O vacancy decorated with NH near the interface of amorphous HfO$_2$ on amorphous In$_2$O$_3$, d$_{int}$ = 2.0 Å (in a-HfO$_2$, from interface #1) by r²SCAN (remark: one site in one model; the passivant doesn't stay bonded at the defect; the defect moves or rebonds away from this site; this method missed its lab check) → O-H bond length (charge state +6) 0.976 Å, harmonic O-H stretch wavenumber (charge state +6) 3558 cm-1, anharmonic O-H stretch wavenumber (charge state +6) 3338 cm-1, harmonic O-D stretch wavenumber (charge state +6) 2590 cm-1, anharmonic O-D stretch wavenumber (charge state +6) 2474 cm-1